Task: estimate the HSE06 result for orthorhombic F₄PdRa [Cmc2₁].
Answer: calculated band gap 3.73 eV

Q: What does HSE06 give for trigonal CuNaS₂Zn [P3m1]?
A: The calculated band gap is 1.43 eV.

Q: What does r2SCAN+rVV10 give for Bi2Th3O7Se2 [P4/nmm]?
A: The calculated band gap is 1.05 eV.

Task: estimate the HSE06 result for hexagonal BaSiZn [P6₃/mmc].
Answer: calculated band gap 0.00 eV